First-principles data

Within DFT (r2SCAN), SmRh₂Ga₇ [I4/mmm, tetragonal] is found to have a mass per unit volume of 7.76 g/cm^3, an energy relative to competing phases of 80 meV per atom and an electronic density of states at the Fermi level N(EF) of 0.49 per eV per atom.

cubic perovskite KMgH₃ was studied in DFT (r2SCAN), where its mass per unit volume equals 1.74 g/cm^3 and its energy relative to competing phases equals -17 meV per atom.

Within DFT (r2SCAN), Na₂GaAlC₂ [P4̄m2, tetragonal] is found to have a mass per unit volume of 3.43 g/cm^3, an energy relative to competing phases of 409 meV per atom and a cohesion energy of 3.68 eV per atom.

In experiments on Fe2GeO4 (Fd-3m), the density is 5.51 g/cm³ (spinel, X-ray density, natural brunogeierite). Within DFT-PBE, Fe2GeO4 [Fd-3m] is found to have a mass per unit volume of 5.46 g/cm^3, an energy relative to competing phases of 82 meV per atom, a cohesion energy of 4.95 eV per atom and an electronic density of states at the Fermi level N(EF) of 0.54 per eV per atom.

As measured, K2MnO4 (Pnma) has a density of 2.8 g/cm³ (296 K). K2MnO4 [Pnma] was studied in r2SCAN+U, where its mass per unit volume equals 2.86 g/cm^3 and its energy relative to competing phases equals -6 meV per atom.

Na₅Fe₄O₈ [P1, triclinic] was studied in DFT (r2SCAN), where its mass per unit volume equals 3.44 g/cm^3 and its cohesion energy equals 4.40 eV per atom.

Within optB86b-vdW, ordered TaTe₀.₅Se₁.₅ [P6₃mc, hexagonal] is found to have a mass per unit volume of 8.76 g/cm^3 and an electronic density of states at the Fermi level N(EF) of 1.008 per eV per atom.

Cu2CoO4 [R3m] was studied in r2SCAN+U, where its mass per unit volume equals 6.02 g/cm^3, its energy relative to competing phases equals 51 meV per atom and its electronic density of states at the Fermi level N(EF) equals 0.25 per eV per atom.

KNaTiO₃ [C2/c, monoclinic] was studied in DFT (r2SCAN), where its mass per unit volume equals 3.07 g/cm^3, its energy relative to competing phases equals -18 meV per atom and its cohesion energy equals 5.20 eV per atom.

Within DFT (r2SCAN), MgVO₃ [R3c, rhombohedral] is found to have a mass per unit volume of 4.19 g/cm^3, a cohesion energy of 5.74 eV per atom and an electronic density of states at the Fermi level N(EF) of 0.239 per eV per atom.

KNi₃TlS₂ [R3̄m, rhombohedral] was studied in r2SCAN+rVV10, where its mass per unit volume equals 5.63 g/cm^3, its cohesion energy equals 3.93 eV per atom and its electronic density of states at the Fermi level N(EF) equals 0.132 per eV per atom.

filled β-cristobalite-type CsTaN₂ [Fd3̄m, cubic] was studied in DFT-PBE, where its mass per unit volume equals 6.34 g/cm^3 and its cohesion energy equals 5.76 eV per atom.